Calculated properties

Formula & Symmetry & Functional & Result \\
\hline
Sr$_{3}$In$_{2}$Ga$_{2}$ & No. 12 & r²SCAN & lightness in the CIE L*a*b* color space 77; CIELAB a* (+ red, − green) 0.00; b* (CIELAB color) 2; C* 2 \\
CeIr$_{2}$Si & No. 141 & r²SCAN & worst-axis ρ$_{0λ}$ 122 ×10⁻¹⁶ Ω m² \\
Ca$_{4}$H$_{6}$O & No. 137 & r²SCAN & Ca-site V$_{zz}$ -4.13 ×10²¹ V/m²; η$_{Q}$(Ca) 0.12; abs(C$_{Q}$) for Ca 4.08 MHz; highest pure quadrupole resonance frequency of calcium 0.873 MHz; O-site V$_{zz}$ 1.30 ×10²¹ V/m²; η$_{Q}$(O) 0.00 \\
Sr$_{3}$CaAl$_{8}$ & No. 156 & r²SCAN & V/N 23.1 A^3/atom \\